Simulation summary

Within r2SCAN+rVV10 shifted to the HSE06 gap, Fr4HgAs2 (R-3m) is found to have a refractive index at long wavelengths of 2.48, an electronic permittivity of 6.14, a refractive index at 589 nm of 3.20, a birefringence at long wavelengths of 0.409, a birefringence at 589 nm of 0.705 and an onset of direct absorption at 1 per μm of 1.91 eV.
Rb2Ni3Se4 (Fmmm) was studied in r2SCAN+rVV10 shifted to the HSE06 gap, where its refractive index at long wavelengths equals 2.57, its electronic permittivity equals 6.61, its refractive index at 589 nm equals 3.01, its birefringence at long wavelengths equals 0.109, its birefringence at 589 nm equals 0.096 and its onset of direct absorption at 1 per μm equals 2.20 eV.
Within r2SCAN shifted to the HSE06 gap, NaS$_{7}$SiY$_{3}$ (P6$_{3}$) is found to have a refractive index at long wavelengths of 2.47, an electronic permittivity of 6.08, a refractive index at 589 nm of 2.59, a birefringence at long wavelengths of 0.021, a birefringence at 589 nm of 0.022 and a Abbe number of 16.
Within r2SCAN+rVV10 shifted to the HSE06 gap, LaBr2Cl (P21/m) is found to have a refractive index at long wavelengths of 1.98, an electronic permittivity of 3.93, a refractive index at 589 nm of 2.03, a birefringence at long wavelengths of 0.057, a birefringence at 589 nm of 0.063 and a Abbe number of 30.
Within r2SCAN+rVV10 shifted to the HSE06 gap, Br$_{7}$KSr$_{3}$ (C2/m) is found to have a refractive index at long wavelengths of 1.75, an electronic permittivity of 3.05, a refractive index at 589 nm of 1.78, a birefringence at long wavelengths of 0.023, a birefringence at 589 nm of 0.026 and a Abbe number of 35.
Within r2SCAN+rVV10 shifted to the HSE06 gap, C24H24CuN6O14S2 (P-1) is found to have a refractive index at long wavelengths of 1.74, an electronic permittivity of 3.03, a refractive index at 589 nm of 1.78, a birefringence at long wavelengths of 0.208, a birefringence at 589 nm of 0.227 and a Abbe number of 27.
Within r2SCAN shifted to the HSE06 gap, F$_{7}$FrHg$_{3}$ (C2/m) is found to have a refractive index at long wavelengths of 1.75, an electronic permittivity of 3.05, a refractive index at 589 nm of 1.78, a birefringence at long wavelengths of 0.031, a birefringence at 589 nm of 0.039 and a Abbe number of 26.
TlNpSnCl6 (P-31c) was studied in r2SCAN+rVV10 shifted to the HSE06 gap, where its refractive index at long wavelengths equals 1.83, its electronic permittivity equals 3.35, its refractive index at 589 nm equals 1.87, its birefringence at long wavelengths equals 0.071, its birefringence at 589 nm equals 0.080 and its Abbe number equals 29.
Within r2SCAN+U shifted to the HSE06 gap, BaMn$_{2}$O$_{8}$P$_{2}$ (C2) is found to have a refractive index at long wavelengths of 1.62, an electronic permittivity of 2.63, a refractive index at 589 nm of 1.64, a birefringence at long wavelengths of 0.007, a birefringence at 589 nm of 0.007 and a Abbe number of 61.
Within r2SCAN shifted to the HSE06 gap, LuCOB (Cm) is found to have a refractive index at long wavelengths of 1.72, an electronic permittivity of 2.95, a refractive index at 589 nm of 1.74, a birefringence at long wavelengths of 0.030, a birefringence at 589 nm of 0.031 and a Abbe number of 60.
Within r2SCAN shifted to the HSE06 gap, As$_{4}$Bi$_{6}$O$_{20}$Zn (P1) is found to have a refractive index at long wavelengths of 2.08, an electronic permittivity of 4.32, a refractive index at 589 nm of 2.13, a birefringence at long wavelengths of 0.036, a birefringence at 589 nm of 0.040 and a Abbe number of 28.
Within r2SCAN+rVV10 shifted to the HSE06 gap, Cl$_{6}$Fr$_{2}$LaTl (Fm$\bar{3}$m) is found to have a refractive index at long wavelengths of 1.72, an electronic permittivity of 2.96, a refractive index at 589 nm of 1.75, a Abbe number of 32, an onset of direct absorption at 1 per μm of 5.05 eV and a theoretical onset above band gap of 0.40 eV.